1. polar orthorhombic (Pca21) Hf0.5Zr0.5O2 with uncompensated vacancies on 1.56% of the O sites, (001) film at -2% biaxial strain, one quasi-random Hf16Zr16O63 cell, uniform polarization reversal with the polar and spacer layers swapping roles: DFT-r2SCAN (remark: the same calculation in r2SCAN+rVV10 missed its lab check; real films switch at far lower fields) intrinsic coercive field from max. dE/dP along the path, forward switching 14.8 MV/cm, E_c (intrinsic, max. path slope, backward) 12.9 MV/cm
2. B- and P-doped silica glass with B:P:Si = 3:2:14 (simulated as Si28B6P4O75), one NO molecule, site: bottleneck of one cell, ring atoms: 4 Si, 1 B, 2 P, 7 O, center to nearest atom of undisturbed glass: 1.88 Å, closest contact: N–O 2.33 Å: r2SCAN+rVV10 (remark: the glass is a bond-switching model; the search can miss sites where the gas takes an electron or reacts) hopping distance for the barrier crossing 5.0 Å, maximum host-atom displacement between the endpoints of the migration step 0.5 Å, energy barrier for that single jump from its higher-energy side at coarser settings 0.49 eV, single-hop migration barrier from the deeper site (coarser settings) 0.85 eV
3. unsupported (110) nanosheet comprising 8 cationic layers of orthorhombic Pca21-Hf0.5Zr0.5O2, clean slab, c as the polar axis, Hf layers alternating with Zr layers: r2SCAN+rVV10 (remark: not checked against measurements) layer-averaged cation Bader charge (cation layer 1 from the surface, mean of top and bottom) 2.59 e, layer-averaged cation Bader charge (cation layer 2 from the surface, mean of top and bottom) 2.66 e, layer-averaged cation Bader charge (cation layer 3 from the surface, mean of top and bottom) 2.67 e, layer-averaged cation Bader charge (cation layer 4 from the surface, mean of top and bottom) 2.67 e
4. monoclinic hafnium oxide, P_Hf defect, charge 0, spin 1/2, about C1 symmetry, nucleus: Hf with 7 O at 2.03 to 2.23 Å, 3.44 Å from the atom with the most spin: DFT-HSE06 (remark: this charge is never the stable one; the isotropic part lacks core polarization) smallest-magnitude principal value of the ¹⁷⁷Hf hyperfine tensor 12.2 MHz, intermediate-magnitude principal value of the ¹⁷⁷Hf hyperfine tensor 12.4 MHz, hafnium-177 hyperfine interaction tensor eigenvalue farthest from zero 17.2 MHz
5. wurtzite gallium nitride, Pt_Ga defect, energetically preferred configuration in each charge state: DFT-r2SCAN (remark: not checked against measurements) lowest eigenvalue of the elastic dipole tensor in charge state +1, with the Fermi level at the VBM (positive for lattice expansion) 1.5 eV, intermediate principal value of the force dipole tensor (elastic dipole, positive for dilation of the crystal) in the +1 charge state, E_F at the valence band top 8.5 eV, largest principal value of the elastic dipole tensor in charge state +1 with the Fermi level at the VBM (positive for lattice expansion) 11.5 eV
6. a-InGaZnO4 model prepared by cooling at 270 K/ps, O atom (bonded to 1 Ga and 3 Zn; to 1 Ga and 2 Zn without the defect; 3.93 Å from the defect) at an O vacancy holding two H (charge +2; as one H on metal and a hydroxyl; the missing O was bonded to 2 In and 1 Ga; nearest metals Ga at 1.8 Å, In at 2.4 Å, Zn at 2.9 Å, In at 3.0 Å and In at 3.7 Å): DFT-r2SCAN (remark: not checked against measurements; a learned potential made the glass; without the cell's charged background, about 0.2 eV higher per unit of positive charge; with the core hole its sign may differ) initial-state O 1s core-level binding energy shift relative to the O average in the defect-free film -0.03 eV, defect-induced initial-state shift in the O 1s binding energy of the same atom 0.69 eV
7. gas-phase reaction HfCpCl3 + SiH(OSiH3)3 → HfHCpCl2 + SiCl(OSiH3)3, second reactant: a molecular model of a hydride; surface modeled: silica: ωB97X-D3(BJ) length of the newly formed Hf–H bond in the first product 1.83 Å, Mayer bond index for the Hf-H bond formed in the first product 0.97, net atomic charge of Hf in the first product by Hirshfeld partitioning 0.54 e, Si-Cl distance (new bond, second product) 2.06 Å, Mayer bond order between the newly bonded Si and Cl atoms in the second product 1.12, Hirshfeld partial charge on Si at the reaction center of the second product 0.57 e
8. the reaction SiHCH2CHCH2* → SiCH2CHCH2* + H* on Si-terminated PtSi(011) (axes b < a < c): optB88-vdW//rev-vdW-DF2 (remark: not checked against measurements) ΔE_r (each adsorbed species calculated separately) -0.17 eV
9. the gas-phase dissociative electron attachment e⁻ + HfCp2(OH) → HfCp2⁻ + OH: PBE0-D3(BJ)//ωB97X-D3(BJ) (remark: not checked against measurements) thermochemical threshold at 0 K 5.04 eV
10. H/Si(111) at a coverage of one H on every top-layer Si atom, etch step (*Si)GeHF2 + HF(g) + H2O(g) → *SiH + GeHF3(g) + H2O(g) (HF breaking the last Ge-Si back bond, with H2O as the proton's relay), 1.15 nm² slab model: HSE06-D3(BJ)//r2SCAN+rVV10 with a ωB97M-V cluster correction (remark: r2SCAN+rVV10 missed its lab check on barriers) E_a (from the adsorbed state) 2.08 eV, transition-state energy minus the sum of the isolated reactant energies 1.24 eV, backward activation energy E_a,b (adsorbed products as reference) 1.69 eV
11. process e⁻ + Cu(CO) → Cu⁻ + CO (DEA, gas phase): PBE0-D3(BJ)//ωB97X-D3(BJ) (remark: not checked against measurements) thermochemical threshold at 0 K -0.55 eV
12. gaseous CH2NH2, name: aminomethyl radical: binary-encounter-Bethe (BEB) theory on Hartree-Fock orbitals with an ωB97M-V threshold (remark: not checked against measurements) total electron ionization cross section at 8 eV 0.130 Å², total electron ionization cross section at 10 eV 0.393 Å², total electron ionization cross section at 12 eV 0.635 Å², total electron ionization cross section at 15 eV 1.06 Å², total electron ionization cross section at 20 eV 2.08 Å², total electron ionization cross section at 30 eV 3.73 Å²
13. zinc-blende Si0.5Ge0.5, C_i defect, an ordered alloy, charge -1, spin 1/2, about Cs symmetry, nucleus: Ge with 4 Si at 2.42 to 2.51 Å, 3.45 Å from the atom with the most spin: PBEsol on HSE06 geometries (remark: the isotropic part lacks core polarization) ⁷³Ge Fermi contact hyperfine interaction -33.0 MHz, b(⁷³Ge) (hyperfine tensor with A∥ = a + 2b) 0.44 MHz
14. Si dangling bond (backed by two O and one Si) with added SH near the interface of SiO2 on Si(110), 1.4 Å deep in a-SiO2, measured from interface 1: HISS (remark: one site in one model; shallow levels aren't counted; a lower structure may be missing) thermodynamically stable charge state across the entire band gap of Si 0.00 e
15. ZnF2 bulk phase [P42/mnm], etch reaction ZnF2(s) + H2(g) → ZnHF(g) + HF(g): rev-vdW-DF2//r2SCAN+rVV10 (remark: only r2SCAN+rVV10 has a lab check's verdict) overall reaction energy per removed atom 2.39 eV
16. gaseous ReO2H, name: hydridodioxorhenium: ωB97M-V//ωB97X-D3(BJ) (remark: a ground state's spin is unsure) spin multiplicity of the lowest electronic state 3